Calculated properties

According to PBEsol, LiCu₂Si₂ (space group I4/mmm) has a V/N of 14.4 Å^3/atom.
According to r2SCAN, RaSrHf₂O₆ (space group Cmcm) has a V/N of 14.4 Å^3/atom.
At the r2SCAN+rVV10 level, CsKI₂F₄ (space group C2/m) shows a V/N of 25.2 Å^3/atom.
At the r2SCAN level, LaPt (space group R3̄) (spin-unpolarized) shows a V/N of 25.9 Å^3/atom.
According to r2SCAN+rVV10, InGe₂SbTe₅ (space group P3m1) has a V/N of 29.7 Å^3/atom.
According to vdW-DF3-opt2, IrO₃ (space group Cmcm) has a V/N of 12.0 Å^3/atom.
At the r2SCAN level, InTa₂Se₄ (space group Imm2) shows a V/N of 24.9 Å^3/atom.
According to r2SCAN, Tl₂Ni₃S₄ (space group Fmmm) has a V/N of 20.8 Å^3/atom.